First-principles data

1. interstitial Al in amorphous GeSe, q = +2 e, averaged over the simulation cells: DD-PBE0 on r2SCAN geometries (remark: not checked against measurements; a learned potential made the glass; charge or spin leaves the guest in some cells; an electronic state is unsure; a lower path may be missing) barrier to diffuse 10 Å from its lowest-energy site 1.60 eV
2. interstitial Ti in amorphous LaAlO3, q = +4 e, averaged over the simulation cells: r2SCAN+rVV10 on r2SCAN geometries (remark: not checked against measurements; a learned potential made the glass; a lower path may be missing) barrier to diffuse 10 Å from its lowest-energy site 4.14 eV